First-principles data

hafnium mononitride (HfN) (P6_3/mmc, No. 194), neutral Hf-site vacancy, periodic cell with 36 atoms
functional: r2SCAN
remark: doubtful: the average over energy may be far from the value at the Fermi level itself, and can even change the other way
density of states within about 0.4 eV of the Fermi energy: 0.229 states/eV per atom

IrCo2CuAl4 (R-3m, No. 166)
functional: PBEsol
remark: doubtful
density of states within about 0.4 eV of the Fermi energy: 0.465 states/eV per atom

Nb2CN (Pm, No. 6), P on the C site (site 1 of 3), 1-in-6 replacement
functional: LAK
density of states within about 0.4 eV of the Fermi energy: 0.377 states/eV per atom

MoIrCuAl6 (Cm, No. 8), Li on the Cu site, 1-in-4 replacement
functional: r2SCAN
density of states within about 0.4 eV of the Fermi energy: 0.424 states/eV per atom

FeNi2ZnAl2 (Pm, No. 6)
functional: PBEsol
density of states within about 0.4 eV of the Fermi energy: 0.628 states/eV per atom
spin polarisation near the Fermi level: -12.59 %
largest atomic spin magnetic moment: 0.771 μ_B

platinum diarsenide (PtAs2) (P-3m1, No. 164), neutral As on the Pt site, periodic cell with 27 atoms
functional: PBE+D3(BJ)
density of states within about 0.4 eV of the Fermi energy: 0.447 states/eV per atom

MnP-type nickel germanide
functional: PBEsol
density of states within about 0.4 eV of the Fermi energy: 0.315 states/eV per atom

rock salt tin antimonide, neutral H in an interstitial position, periodic cell with 32 atoms
functional: r2SCAN
density of states within about 0.4 eV of the Fermi energy: 0.413 states/eV per atom

SnSi4C3Ge2 (P3m1, No. 156)
functional: AM05
density of states within about 0.4 eV of the Fermi energy: 0.168 states/eV per atom

NbSSe (P-6m2, No. 187), Cl on the Se site, 1-in-8 replacement
functional: GFN1-xTB (tight binding)
density of states within about 0.4 eV of the Fermi energy: 0.921 states/eV per atom

platinum diselenide (PtSe2), Sb on the Se site in a sheet, 12.5% Sb substitution
functional: LDA
density of states within about 0.4 eV of the Fermi energy: 0.381 states/eV per atom

L21 Ni2MnIn, neutral In-site vacancy, periodic cell with 32 atoms
functional: PBEsol
density of states within about 0.4 eV of the Fermi energy: 0.714 states/eV per atom
spin polarisation near the Fermi level: -26.67 %
net spin magnetic moment per cell: 33.58 μ_B
largest atomic spin magnetic moment: 3.601 μ_B

MgAg6Zn (P4/mmm), Cd substituting for Mg, 1 in 4
functional: r2SCAN
density of states within about 0.4 eV of the Fermi energy: 0.269 states/eV per atom

SiPb (P63mc), Sb substituting for Pb, 1 in 18
functional: revTPSS
density of states within about 0.4 eV of the Fermi energy: 0.186 states/eV per atom

TaMo3S6Se2 (Pm), As substituting for S (site 1 of 6), 8.33% As
functional: rev-vdW-DF2
density of states within about 0.4 eV of the Fermi energy: 0.303 states/eV per atom

Nb2WMoS8 (P-6m2)
functional: LDA
remark: doubtful
density of states within about 0.4 eV of the Fermi energy: 0.361 states/eV per atom

PtSeTe (P3m1, No. 156), Sb on the Pt site, 1-in-9 replacement
functional: rev-vdW-DF2
remark: doubtful
density of states within about 0.4 eV of the Fermi energy: 0.358 states/eV per atom

ThNi2 (Fd-3m)
functional: vdW-DF-cx
density of states within about 0.4 eV of the Fermi energy: 1.031 states/eV per atom

Hf3CN2 (P-3m1, No. 164)
functional: rSCAN
density of states within about 0.4 eV of the Fermi energy: 0.234 states/eV per atom

body-centered cubic tantalum metal
functional: PBE
density of states within about 0.4 eV of the Fermi energy: 1.298 states/eV per atom

GeSc2Se2Te2 (R3m, No. 160), neutral Te-site vacancy (next to 3 Ge), periodic cell with 28 atoms
functional: rVV10
density of states within about 0.4 eV of the Fermi energy: 0.288 states/eV per atom

hexagonal Laves phase YOs2
functional: PBEsol
density of states within about 0.4 eV of the Fermi energy: 0.931 states/eV per atom

TiVMnFe (P4mm, No. 99)
functional: PBEsol
density of states within about 0.4 eV of the Fermi energy: 0.518 states/eV per atom

TiTa2Co9 (P3m1, No. 156)
functional: r²SCAN+rVV10
remark: doubtful
density of states within about 0.4 eV of the Fermi energy: 1.112 states/eV per atom
spin polarisation near the Fermi level: -37.73 %
largest atomic spin magnetic moment: 1.839 μ_B

Ta2Nb2CN3 (P3m1, No. 156)
functional: PBEsol
density of states within about 0.4 eV of the Fermi energy: 0.277 states/eV per atom
largest normal-mode wavenumber at the simulation cell's Brillouin-zone center: 734.7 1/cm

Si4C3Ge (Amm2, No. 38), neutral Ge on the Si site (next to 2 C), periodic cell with 32 atoms
functional: PBEsol
density of states within about 0.4 eV of the Fermi energy: 0.105 states/eV per atom

face-centered cubic gold, neutral N in an interstitial position, periodic cell with 27 atoms
functional: PBEsol
density of states within about 0.4 eV of the Fermi energy: 0.320 states/eV per atom

HfZrN2 (P4/mmm, No. 123)
functional: PBEsol
density of states within about 0.4 eV of the Fermi energy: 0.316 states/eV per atom
G_H: 164.3 GPa
VRH Young's modulus: 412.5 GPa
excess enthalpy over a mechanical mixture of Fm-3m ZrN and Fm-3m HfN: 2.889 meV/atom
ν_H: 0.255
speed of sound (longitudinal, polycrystalline): 6.839 km/s

Pd2Pt4Ge3 (Amm2, No. 38)
functional: LDA
density of states within about 0.4 eV of the Fermi energy: 0.227 states/eV per atom
excess enthalpy over a mechanical mixture of P-62m Pd2Ge and P-62m Pt2Ge: 1.013 meV/atom

RhIr3O8 (P2/m, No. 10)
functional: r2SCAN
density of states within about 0.4 eV of the Fermi energy: 0.489 states/eV per atom

SnGe (Imm2)
functional: RPBE
remark: doubtful
density of states within about 0.4 eV of the Fermi energy: 0.152 states/eV per atom

cubic titanium dihydride, neutral C in an interstitial position, periodic cell with 48 atoms
functional: WC
density of states within about 0.4 eV of the Fermi energy: 0.462 states/eV per atom